1. substrate-free ZrO$_2$ film with a thickness of 5 cation layers, cut parallel to the (111) plane of the polar Pca21 crystal, c as polar axis, F⁻ bound to the positive polar surface and F on O sites of the negative one, areal density 2 per 46 Å² each: r²SCAN+rVV10 (remark: not checked against measurements) ECN of cation layer 1 from the P+ surface 6.0, ECN of cation layer 2 from the P+ surface 6.7, ECN of cation layer 3 from the P+ surface 6.8, ECN of cation layer 4 from the P+ surface 6.7, ECN of cation layer 5 from the P+ surface 6.0
2. substrate-free HfO$_2$ film 6 cation layers thick, cut parallel to the (100) plane of the antipolar Pbca crystal, clean surfaces, biaxial strain ε = +3%, indices of the 10.0 × 5.2 × 5.0 Å bulk cell: r²SCAN+rVV10 (remark: not checked against measurements; it may have no barrier to the lower form; only metastable) cation layer 1 effective coordination number (layers numbered from the surface, mean of top and bottom) 5.2, cation layer 2 effective coordination number (layers numbered from the surface, mean of top and bottom) 6.8, cation layer 3 effective coordination number (layers numbered from the surface, mean of top and bottom) 6.8
3. free-standing (0001) film of 6 cation layers cut from hexagonal (P-3m1) La2O3, clean slab, indexed to a 3.9 × 3.9 × 6.1 Å bulk cell: r²SCAN+rVV10 (remark: not checked against measurements) cation layer 1 effective coordination number (layers numbered from the surface, mean of top and bottom) 4.9, cation layer 2 effective coordination number (layers numbered from the surface, mean of top and bottom) 6.0, cation layer 3 effective coordination number (layers numbered from the surface, mean of top and bottom) 6.0
4. m-Hf$_{0.5}$Zr$_{0.5}$O$_2$ (010) slab in vacuum (P21/c, 6 cation layers), interleaved Hf and Zr planes, top and bottom surfaces each with 1 NH$_3$ adsorbed per 27 Å² cell: r²SCAN+rVV10 (remark: not checked against measurements; sensitive to the arrangement of H) effective coordination number CN_eff for cation plane 1, starting from the termination with the higher vacuum level 6.2, effective coordination number CN_eff for cation plane 2, starting from the termination with the higher vacuum level 6.7, effective coordination number CN_eff for cation plane 3, starting from the termination with the higher vacuum level 6.8, effective coordination number CN_eff for cation plane 4, starting from the termination with the higher vacuum level 6.8, effective coordination number CN_eff for cation plane 5, starting from the termination with the higher vacuum level 6.7, effective coordination number CN_eff for cation plane 6, starting from the termination with the higher vacuum level 6.2